compound	symmetry	system	method	remark	result
Na2O	Fm-3m	+2.4% biaxial strain in the (110) plane	DFT (PBEsol)	without LO-TO splitting	highest optical phonon frequency at Γ 282 cm⁻¹
CuAu-ordered Ga2AsSb	P-4m2	+2.4% biaxial strain in the (001) plane	r2SCAN meta-GGA	-	strain energy E$_s$ 9.181 meV atom⁻¹; average in-plane normal stress (+ tensile, − compressive) 2.295 GPa
BaCaTi₂O₆	Imm2	+2% biaxial strain parallel to (100)	B3LYP	-	calculated minimum direct band gap 4.119 eV
CdCoO2	Pmc21	spins ferromagnetic	DFT (PBEsol)	-	spin polarization ratio near the Fermi energy -87.57 %; largest local magnetic moment (spin contribution) 2.376 μ_B
SSeZr	-	2D slab, +2% in-plane biaxial strain	DFT (PBEsol)	-	directional harmonic mean hole mass ⟨1/m$_h$*⟩⁻¹ 0.202 m₀; strain energy E$_s$ 7.474 meV atom⁻¹; average in-plane stress (tensile positive) 1.623 N/m
CoFe$_2$Pd	P4/mmm	+1.6% strain along [100], no Poisson relaxation	RPBE	-	calculated band gap 0.0 eV
CN$_3$Ti$_4$	Pmmm	at p = 9 GPa	DFT (PBEsol)	-	cell parameter a 2.958 Å; b lattice parameter 4.183 Å; length of lattice vector c 11.84 Å; mass per unit volume 5.563 g/cm3; mean distance to the closest neighbouring atom 2.085 Å; minimum first-shell coordination distance d$_{min}$ of C 2.079 Å
MoO$_9$W$_2$	Cmmm	+1.6% biaxial strain in (100), no Poisson relaxation	DFT (PBE)	doubtful: the gap is so narrow that the bands may be inverted	directional harmonic mean hole mass ⟨1/m$_h$*⟩⁻¹ 1.958 m₀
AgCsO	I4/mmm	relaxed from I$\bar{4}$m2	HSE06@PBE	-	calculated band gap 3.0 eV
HgSe$_2$Te$_2$Zn$_3$	Pmm2	+1.5% strain along [100], no Poisson relaxation	PBE0@PBE	-	calculated minimum direct band gap 1.922 eV
indium monoselenide	-	2D slab, +1.2% in-plane biaxial strain	DFT (PBE)	-	IP 5.9 eV
TaP	I41md	-	rev-vdW-DF2	-	wavenumber of the lowest-lying optical phonon at the Brillouin zone centre (negative if imaginary) 138.8 cm⁻¹